When the gas-phase reaction SiMe3(NC4H8) + HF → SiMe3F + pyrrolidine (NC4H8: pyrrolidino) is calculated with CCSD(T)//PBE0-D3(BJ) (remark: not checked against measurements), the reaction enthalpy ΔH_r at T = 298 K is -85.9 kJ/mol.
We ran ωB97M(2)//PBE0-D3(BJ) on the gas-phase reaction Sn(iPr)(NMe2)3 → SnH(iPr)(NMe2)2 + MeN=CH2 (remark: not checked against measurements) and found that its reaction enthalpy ΔH_r at T = 298 K is 104.1 kJ/mol.
When the gas-phase reaction SiMe4 + H2S → SiMe3(SH) + CH4 is calculated with r2SCAN-D4//PBE0-D3(BJ) (remark: not checked against measurements), the reaction enthalpy ΔH_r at T = 298 K is -69.4 kJ/mol.
We ran ωB97M(2)//PBE0-D3(BJ) on the gas-phase reaction HfCl3(NiPr2) → HfHCl3 + iPrN=CMe2 (remark: not checked against measurements) and found that its reaction enthalpy ΔH_r at T = 298 K is 222.2 kJ/mol.
When the gas-phase reaction Ta(iPr)F4 → TaHF4 + propene is calculated with CCSD(T)//PBE0-D3(BJ) (remark: not checked against measurements), the reaction enthalpy ΔH_r at T = 298 K is 126.9 kJ/mol.
We ran ωB97M(2)//PBE0-D3(BJ) on the gas-phase reaction SiH2(NMe2)2 → SiH3(NMe2) + MeN=CH2 (remark: not checked against measurements) and found that its reaction enthalpy ΔH_r at T = 298 K is 161.5 kJ/mol.
We ran CCSD(T)//PBE0-D3(BJ) on the gas-phase reaction Ca(OiPr)2 → CaH(OiPr) + Me2CO (remark: not checked against measurements) and found that its reaction enthalpy ΔH_r at T = 298 K is 217.0 kJ/mol.
We ran rev-vdW-DF2//PBE0-D3(BJ) on the gas-phase reaction Ir(EtCp)(chd) → Ir(CH3)(chd) + cyclo[C(CH2)CHCHCHCH] (chd: 1,3-cyclohexadiene) (remark: not checked against measurements) and found that its reaction enthalpy Δ_rH at T = 298 K is 301.5 kJ/mol.
When the vapor-phase oxidative addition of CH3CH2I at the metal center of Ru(dmbd)(CO)2 leading to Ru(C2H5)(dmbd)I(CO)2 (dmbd: 2,3-dimethylbutadiene) is calculated with r2SCAN-D4//ωB97X-D3(BJ) (remark: the same calculation in ωB97M-V missed its lab check on transition metals' reaction enthalpies), the enthalpy change of the reaction at 298 K is -90.8 kJ/mol.
We ran ωB97M-V//PBE0-D3(BJ) on the gas-phase reaction chd → cyclo[CH2CHCHCHCHCH] + H (chd: 1,3-cyclohexadiene) and found that its reaction enthalpy Δ_rH at T = 298 K is 312.2 kJ/mol.
When the homogeneous gas-phase protolytic reaction between HfCl4 and HCOOH producing Hf(HCOO)Cl3 and HCl is calculated with CCSD(T)//ωB97X-D3(BJ) (remark: the same calculation in ωB97M-V missed its lab check on transition metals' reaction enthalpies), the enthalpy change of the reaction at 298 K is -10.8 kJ/mol.
When the gas-phase reaction Al(iPr-amd)Cl2 → Al(CH3)Cl2 + CH3CH(CH3)NCNCH(CH3)CH3 (iPr-amd: N,N'-diisopropylacetamidinate) is calculated with r2SCAN+rVV10//PBE0-D3(BJ) (remark: not checked against measurements), the reaction enthalpy Δ_rH at T = 298 K is 281.2 kJ/mol.
We ran ωB97M-V//ωB97X-D3(BJ) on the gas-phase ligand exchange Pt(CH3)2(cod) + BH3 → PtH(CH3)(cod) + BH2CH3 (cod: 1,5-cyclooctadiene) (remark: not checked against measurements) and found that its enthalpy change of the reaction at 298 K is -52.6 kJ/mol, its molar Gibbs energy change on reaction at 100 °C and a pressure of 1 bar is -65.3 kJ/mol, its molar Gibbs energy change on reaction at 200 °C and a pressure of 1 bar is -68.7 kJ/mol, its molar Gibbs energy change on reaction at 300 °C and a pressure of 1 bar is -72.0 kJ/mol and its molar Gibbs energy change on reaction at 400 °C and a pressure of 1 bar is -75.3 kJ/mol.
When the abstraction reaction BBr3 + CH3 → BBr2 + CH3Br in the gas phase is calculated with PW6B95-D3(BJ)//ωB97X-D3(BJ), the enthalpy change of the reaction at 298 K is 115.0 kJ/mol.
We ran ωB97M(2)//PBE0-D3(BJ) on the gas-phase reaction CH2CCHC(CH2)OH → CH2CCCCH2 + H2O (remark: not checked against measurements) and found that its reaction enthalpy Δ_rH at T = 298 K is 145.5 kJ/mol.
When the gas-phase reaction Li(dmap) + H2O → Li(OH) + Hdmap (dmap: 1-dimethylamino-2-propoxo) is calculated with CCSD(T)//PBE0-D3(BJ) (remark: not checked against measurements), the reaction enthalpy ΔH_r at T = 298 K is 47.5 kJ/mol.
We ran optB88-vdW//PBE0-D3(BJ) on the gas-phase reaction CH3NHCN → CH3NCN + H (remark: not checked against measurements) and found that its reaction enthalpy Δ_rH at T = 298 K is 357.0 kJ/mol.
When the gas-phase reaction BMe3 + HF → BMe2F + CH4 is calculated with ωB97M-V//PBE0-D3(BJ), the reaction enthalpy ΔH_r at T = 298 K is -150.2 kJ/mol, the reaction Gibbs free energy at 298 K and 1 bar is -149 kJ/mol, the reaction Gibbs free energy at 500 K and 1 bar is -148 kJ/mol and the reaction Gibbs free energy at 700 K and 1 bar is -147 kJ/mol.
We ran r2SCAN-D4//ωB97X-D3(BJ) on the bimolecular gas-phase exchange Ti(CH3)Cl3 + Si2H6 → TiHCl3 + CH3SiH2SiH3 (remark: not checked against measurements) and found that its enthalpy change of the reaction at 298 K is 27.3 kJ/mol.
We ran PBE0-D3(BJ) on the gas-phase reaction La(NHtBu)3 → La(NH2)(NHtBu)2 + Me2C=CH2 (remark: not checked against measurements) and found that its reaction enthalpy ΔH_r at T = 298 K is 72.9 kJ/mol and its molar reaction entropy Δ_rS_m at 298 K and 1 bar is 205 J/(mol K).
We ran PW6B95-D3(BJ)//ωB97X-D3(BJ) on the gas-phase insertion Co(tmeda)Cl2 + SiCl2 → Co(SiCl3)(tmeda)Cl (tmeda: tetramethylethylenediamine) (remark: the same calculation in ωB97M-V missed its lab check on transition metals' reaction enthalpies) and found that its enthalpy change of the reaction at 298 K is -131.3 kJ/mol.
When the gas-phase ligand exchange WCl6 + AlI3 → WCl5I + AlClI2 is calculated with CCSD(T)//ωB97X-D3(BJ) (remark: not checked against measurements), the enthalpy change of the reaction at 298 K is -6.3 kJ/mol.
When the gas-phase reaction Zn(OtBu)2 → Zn(OH)(OtBu) + Me2C=CH2 is calculated with CCSD(T)//PBE0-D3(BJ) (remark: not checked against measurements), the reaction enthalpy ΔH_r at T = 298 K is 63.7 kJ/mol.
We ran r2SCAN-D4//PBE0-D3(BJ) on the gas-phase reaction SiClI3 → SiClI2 + I and found that its reaction enthalpy Δ_rH at T = 298 K is 261.5 kJ/mol.